Computed values

K2NiF4-type Sr₂MoO₄; r2SCAN; mean density of states in a window of roughly ±0.2 eV centred on EF: 0.341 states/eV per atom
CoNiGeSi in Pmc2₁, orthorhombic, -1% uniaxial strain along [001]; PBEsol; mean density of states in a window of roughly ±0.2 eV centred on EF: 0.354 states/eV per atom; energy relative to the unstrained structure: 0.570 meV atom⁻¹; applied uniaxial stress (σ > 0 for tension): -1.034 GPa
TaMoS₄ in P6̄m2, hexagonal; r2SCAN+D3(BJ)-ATM; mean density of states in a window of roughly ±0.2 eV centred on EF: 0.373 states/eV per atom
MgCu2-type BaPd₂; r2SCAN (remark: doubtful); mean density of states in a window of roughly ±0.2 eV centred on EF: 0.174 states/eV per atom
ordered W₀.₆₂₅Mo₀.₃₇₅ in P2, monoclinic, at 8 GPa; AM05; mean density of states in a window of roughly ±0.2 eV centred on EF: 0.490 states/eV per atom
LiMg₂Ag in Fm3̄m, cubic, +0.75% uniaxial strain along [111]; PBE; mean density of states in a window of roughly ±0.2 eV centred on EF: 0.345 states/eV per atom; average electron speed at the Fermi level: 10.32 10⁵ m/s; energy relative to the unstrained structure: 0.254 meV atom⁻¹; applied uniaxial stress (σ > 0 for tension): 0.677 GPa
VMn2Sn in Fm-3m; WC (remark: doubtful); mean density of states in a window of roughly ±0.2 eV centred on EF: 0.638 states/eV per atom; average electron speed at the Fermi level: 2.222 10⁵ m/s; spin polarisation near the Fermi level: -89.01 %; maximum local spin moment: 0.826 Bohr magnetons
Sm₂YCdZn₄ in R3̄m, rhombohedral, -3% uniaxial strain along [0001]; LDA; mean density of states in a window of roughly ±0.2 eV centred on EF: 2.386 states/eV per atom; spin polarisation near the Fermi level: 76.83 %; maximum local spin moment: 5.445 Bohr magnetons; energy relative to the unstrained structure: 6.710 meV atom⁻¹; applied uniaxial stress (σ > 0 for tension): -3.734 GPa
AlCo₂ in Fd3̄m, cubic; PBEsol; mean density of states in a window of roughly ±0.2 eV centred on EF: 1.303 states/eV per atom; spin polarisation near the Fermi level: -50.36 %; maximum local spin moment: 1.175 Bohr magnetons
Mn3Ge in Pm-3m; RPBE; mean density of states in a window of roughly ±0.2 eV centred on EF: 1.311 states/eV per atom; spin polarisation near the Fermi level: -6.65 %; maximum local spin moment: 2.049 Bohr magnetons [observed: Mn3Ge (D0_19, P63/mmc): ordered moment 2.4 μB (for Mn, 77 K, composition Mn3.4Ge)]
Ti₃MoCN in Imm2, orthorhombic, +3% uniaxial strain along [010]; PBEsol; mean density of states in a window of roughly ±0.2 eV centred on EF: 0.448 states/eV per atom; energy relative to the unstrained structure: 11.20 meV atom⁻¹; applied uniaxial stress (σ > 0 for tension): 9.493 GPa
TaMoTe₄ in P6̄m2, hexagonal; PBE; mean density of states in a window of roughly ±0.2 eV centred on EF: 0.539 states/eV per atom
ZrTiV2Si4 in Pmm2; AM05; mean density of states in a window of roughly ±0.2 eV centred on EF: 0.597 states/eV per atom
ordered Ta₀.₇₅Nb₀.₂₅C in Cmmm, orthorhombic, -3% uniaxial strain along [010], other dimensions held; PBEsol; mean density of states in a window of roughly ±0.2 eV centred on EF: 0.327 states/eV per atom
δ-TaN; PBEsol; mean density of states in a window of roughly ±0.2 eV centred on EF: 0.365 states/eV per atom; average electron speed at the Fermi level: 10.38 10⁵ m/s
BaMoS₃ in P6₃/mmc, hexagonal, -0.8% biaxial strain in the (11-20) plane; PBEsol; mean density of states in a window of roughly ±0.2 eV centred on EF: 0.430 states/eV per atom; spin polarisation near the Fermi level: 67.81 %; maximum local spin moment: 1.014 Bohr magnetons; energy relative to the unstrained structure: 1.215 meV atom⁻¹; average of the two in-plane principal stresses (tension taken as positive): -0.986 GPa
NbTiCN in P3m1, trigonal; PBE; mean density of states in a window of roughly ±0.2 eV centred on EF: 0.446 states/eV per atom; average electron speed at the Fermi level: 3.277 10⁵ m/s
CoPd₃Si₄ in Pm, monoclinic, on the lattice of CoNi3Si4; optB88-vdW; mean density of states in a window of roughly ±0.2 eV centred on EF: 0.230 states/eV per atom
Ge₃C in P3m1, trigonal; PBE; mean density of states in a window of roughly ±0.2 eV centred on EF: 0.151 states/eV per atom
In₄SrP₂ in R3̄m, rhombohedral, on the lattice of Li4SrP2; PBE; mean density of states in a window of roughly ±0.2 eV centred on EF: 0.691 states/eV per atom
CaGa2 in Fd-3m; LDA; mean density of states in a window of roughly ±0.2 eV centred on EF: 0.475 states/eV per atom
Zn₂PtGa in F4̄3m, cubic; PBE; mean density of states in a window of roughly ±0.2 eV centred on EF: 0.299 states/eV per atom; average electron speed at the Fermi level: 8.881 10⁵ m/s; direction-averaged ωp: 6.799 eV; ρ0λ averaged over transport directions: 10.19 10⁻¹⁶ Ω m²
NbN in P63mc; PBEsol; mean density of states in a window of roughly ±0.2 eV centred on EF: 0.296 states/eV per atom; average electron speed at the Fermi level: 3.209 10⁵ m/s
ordered In₀.₅Ga₀.₅Se in P4/mmm, tetragonal; SCAN; mean density of states in a window of roughly ±0.2 eV centred on EF: 0.373 states/eV per atom